Simulation summary

- monoclinic Ca2InRhO6(010) surface (space group P21/c, No. 14), outermost layer O, subsurface O and Ca: DFT-r2SCAN outward relaxation of surface O atoms relative to the slab center -0.27 Å
- tetragonal YVO4 (space group I41/amd, No. 141), interstitial yttrium (Y_{i}): r2SCAN with HSE06 band edges (remark: further charges may be stable) zero-phonon transition energy for hole capture by the q = +2 defect 2.75 eV, reorganization energy for hole capture by the q = +2 defect 0.98 eV, emission maximum assuming radiative hole capture by a center of charge +2 1.78 eV, FWHM at 300 K of the luminescence from hole capture by a centre of charge +2 0.67 eV
- monoclinic CuZnGaSe3 (space group Cm, No. 8), copper-site magnesium (Mg_{Cu}), in the growth that favours it most: r2SCAN with HSE06 band edges energy of formation for net charge +1 with the electron chemical potential at the VBM -0.21 eV, energy of formation for net charge 0 with the electron chemical potential at the VBM 0.97 eV
- hexagonal Ba3Ga2Al3(10-10) surface (space group P63/mmc, No. 194), outermost layer 2 Al, subsurface Ba2Ga2Al: DFT-r2SCAN E_vac − E_F 3.09 eV
- hexagonal Y10IrAl3(10-10) surface (space group P63/mmc, No. 194), outermost layer half a layer of Y, subsurface Y: DFT-r2SCAN outward relaxation of surface Y atoms relative to the slab center 0.06 Å
- In4GeSb2Te (space group I-42m), neutral Sb vacancy, Sb-rich: r2SCAN+rVV10 E_f (unrelaxed) 2.76 eV
- Sc0.375Y0.625AlO3 (space group Pnma), random alloy: DFT-HSE06 calculated band gap with SOC 6.52 eV
- Ca3Al2N4 (space group C2/c), O on N's site, site 8f at 0.16 0.07 0.58: r2SCAN with HSE06 band edges (+1/0) charge transition level above the VBM 3.69 eV, (+1/0) charge transition level below the CBM 0.06 eV
- cubic MgCd7Te8 (space group F-43m, No. 216), tellurium on the cadmium site (Te_{Cd}), site 4b at 0.5 0.5 0.5: r2SCAN+rVV10 with HSE06 band edges number of unpaired spins in charge state +2 0.00, number of unpaired spins in charge state +1 1, number of unpaired spins in charge state 0 0.00, number of unpaired spins in charge state -1 1, number of unpaired spins in charge state -2 0.00
- tetragonal AgScCr2O8(100) surface (space group I-4m2, No. 119), outermost layer O, subsurface O and AgScCr2O4, from the bulk band edges: DFT-r2SCAN ionization potential 6.59 eV
- Heusler Cu2TiIn (space group Fm-3m), (110) surface, ending in Cu2TiIn over Cu2TiIn: DFT-r2SCAN tensile surface stress τ averaged over in-plane directions 2.8 N/m
- triclinic BaSbSe2F(011) surface (space group P-1, No. 2), outermost layer Ba, subsurface Se, from the bulk band edges: DFT-HSE06 ionization potential 5.24 eV